DFT-PBEsol run on Nb3Ta4 in P6/mmm finished: N(E) within ~0.2 eV of EF = 0.952 states/eV per atom
PET-OMAD-S (machine-learned potential) run on Pd2LaMgLi in I-4m2 finished: lowest zone-centre optic mode frequency (negative when imaginary) = 77.11 cm^-1
DFT (LDA) run on PbCaCl4 in P4/mmm finished: E_form = -1.97 eV atom⁻¹
r2SCAN+rVV10+SOC run on CdPd5P in P4/mmm finished: N(E) within ~0.2 eV of EF = 0.320 states/eV per atom